Simulation summary

When CaLaSn6 (P4/mmm) is calculated with DFT (r2SCAN), the unscreened intraband plasma energy is 6.17 eV, the smallest principal Drude plasma energy ħω_p is 6.02 eV, the lowest plasmon frequency is 13.34 eV, the plasmonic figure of merit −ε′/ε″ at 633 nm is 1.1, the total solar absorptance of an opaque surface is 22 % and the visible transmittance T_vis at a film thickness of 10 nm is 20 %.
We ran DFT (r2SCAN) on BaYPt (P4/nmm) and found that its unscreened intraband plasma energy is 3.09 eV, its smallest principal Drude plasma energy ħω_p is 2.98 eV, its lowest plasmon frequency is 4.69 eV, its transparency bandwidth above the plasmon resonance is 0.00 eV, its plasmonic figure of merit −ε′/ε″ at 633 nm is 0.18 and its total solar absorptance of an opaque surface is 50 %.
We ran DFT (r2SCAN) on ScPd7P2 (I4/mmm) and found that its unscreened intraband plasma energy is 4.18 eV, its smallest principal Drude plasma energy ħω_p is 3.64 eV, its total solar absorptance of an opaque surface is 45 %, its visible transmittance T_vis at a film thickness of 10 nm is 20 %, its spectral width of the hyperbolic regime is 0.00 eV and its mean interband ε″ (800–2500 nm) is 20.
When ScZr2Ga9 (P4/mmm) is calculated with DFT (r2SCAN), the unscreened intraband plasma energy is 6.44 eV, the lowest plasmon frequency is 15.00 eV, the plasmonic figure of merit −ε′/ε″ at 633 nm is 0.10, the total solar absorptance of an opaque surface is 31 %, the visible transmittance T_vis at a film thickness of 10 nm is 17 % and the spectral width of the hyperbolic regime is 0.00 eV.